Calculated properties

crystal; system; theory; remark; distance between the closest pair of germanium and nitrogen atoms [Å]; Ge-O internuclear distance [Å]
gaseous Ge(NH2)(dmamp)⁻; doublet, rearranged, anion of: amido(1-dimethylamino-2-methyl-2-propoxo)germanium; ωB97X-D3(BJ); the ion is at best metastable; 1.931; 1.925